Compound, Symmetry, System, Method, Average Si–O bond length over 3 bonds to the defect Si [Å]
monoclinic HfO2, P21/c, "Si on Hf's site, charge 0, C1 symmetry", PBEsol at r²SCAN's lattice, 1.688